Computed values

Si-O bond cleavage in Si(OH)$_{3}$-OH by H$_{3}$PO$_{4}$ in aqueous solution, 1 further explicit water, etchant at 1 mol/L, associative path
functional: r2SCAN-D4/SMD//B3LYP-D4
remark: this method missed its lab check; in ωB97M-V/SMD it lies below a neighboring minimum, so is no barrier from that side
activation free energy ΔG‡ from the isolated reactants to TS1 at 25 °C (H transfer with formation of the Si-O bond): 38.9 kJ/mol

the aqueous oxidation of the Si-Si bond of SiH(SiH3)F-SiH3 (a cluster model of silicon) by H2O2 with F⁻, 3 further explicit waters, etchant at 1 mol/L, its parts already together, multistep oxidation
functional: LC-ωPBE-D3(BJ)/SMD//B3LYP-D4
remark: this method missed its lab check; no saddle was found, so a constrained structure stands in for it
activation free energy ΔG‡ from the isolated reactants to TS1 at 25 °C (H transfer with formation of the Si-O bond): 39.2 kJ/mol